| Formula | Space group | Case | Functional | Remark | Result |
|---|---|---|---|---|---|
| CdTe (cadmium telluride) | - | native Te interstitial (Te_i), spin state with total moment 1 μB for defect charge +1 and 0 μB for defect charge 0 | r2SCAN meta-GGA | this method missed its lab check | ε(0/1+) − E_v 0.15 eV; E_c − ε(0/1+) 1.02 eV |
| beta-silicon nitride | - | defect pair of Al replacing Si and a Si antisite on the N site (Al_Si–Si_N), N site with Si coordination number 3 and average bond distance 1.73 Å, supercell moment 0 μB for charge 0, 1 μB for charge -1, metastable atomic arrangement for charge -1 | r2SCAN meta-GGA | one charge is never the lowest (negative U); the pair isn't bound at some charges; this method missed its lab check | ε(1-/0) − E_v 3.56 eV; E_c − ε(1-/0) 1.43 eV |
| α-quartz silica | P3221 | defect pair of S replacing O and Zr replacing Si (S_O–Zr_Si), μ_tot(q = +2) = 0 μB, μ_tot(q = +1) = 1 μB, q = +2 in a metastable atomic configuration | HSE06 hybrid DFT | it has rearranged away from the named sites | ε(1+/2+) − E_v 0.95 eV; E_c − ε(1+/2+) 6.88 eV |
| monoclinic HfO2 | P21/c | Mg on Hf's site next to Y on Hf's site, in its lowest form at each charge | HSE06 hybrid DFT | the pair may not be bound; its two charges lie on unlike sites or axes; not checked against measurements | ε(3-/1-) − E_v 1.62 eV; d(E_T − E_V)/dp, -1/-3 level 11 meV/GPa; pressure coefficient of E_C − ε(-1/-3) -11 meV/GPa |